Calculated properties

* NbMo3C3 in Pm-3m: DFT (r2SCAN) cell volume per atom 11.6 Å3/atom
* TiZr2N3 in Immm: DFT (r2SCAN) cell volume per atom 11.3 Å3/atom
* NbBr2 in I4/m: optB86b-vdW cell volume per atom 29.0 Å3/atom
* Al2GaZr in P4/mmm: DFT (r2SCAN) cell volume per atom 17.0 Å3/atom
* ZrMgS2 in P6_3/mmc: DFT (r2SCAN) cell volume per atom 17.7 Å3/atom
* BaPdAs in P63/mmc: DFT (r2SCAN) cell volume per atom 26.2 Å3/atom
* GaCu23BiAs7S32 in Cm: r2SCANh cell volume per atom 18.4 Å3/atom
* TaTiBa2O6 in Fm-3m: DFT (r2SCAN) cell volume per atom 13.3 Å3/atom